First-principles data

WZrS4 (P-3m1) / GGA-PBE (remark: doubtful: it includes the strain energy of another functional's geometry) / E_form: -1.0 eV atom⁻¹
AgGaSeS (I212121) / PET-OMat-S+D3(BJ) (machine-learned potential) / E_form: -0.5 eV atom⁻¹
Cu4SnP10 (R3m) / LAK (remark: doubtful: it includes the strain energy of another functional's geometry) / E_form: -0.2 eV atom⁻¹
CrMoO6 (Amm2) / SCAN (remark: doubtful: it includes the strain energy of another functional's geometry) / E_form: -1.8 eV atom⁻¹
Sc4InN5 (R-3m) / PBE+rVV10L (remark: doubtful: it includes the strain energy of another functional's geometry) / E_form: -1.5 eV atom⁻¹
C15 Al2Ca (Fd-3m) / vdW-DF-cx / E_form: -0.4 eV atom⁻¹ [experiment: formation enthalpy -100 kJ/mol]
HfMo2CN2 (P3m1) / GGA-PBEsol / E_form: -0.7 eV atom⁻¹
Ca2GaSb (Amm2) / PBE+D3(BJ) (remark: doubtful: it includes the strain energy of another functional's geometry) / E_form: -0.7 eV atom⁻¹
Mn3Fe3Si2 (P-6m2) / DFT-LDA (remark: doubtful) / E_form: -0.3 eV atom⁻¹
Ru2BiNaO6 (P4mm) / MACE-MPA-0 (machine-learned potential) / E_form: -1.2 eV atom⁻¹
NiCoW2 (Pmmm) / RPBE (remark: doubtful: it includes the strain energy of another functional's geometry) / E_form: 0.1 eV atom⁻¹
CdIn4As4S (R3m) / PET-OMat-S+D3(BJ) (machine-learned potential) / E_form: -0.3 eV atom⁻¹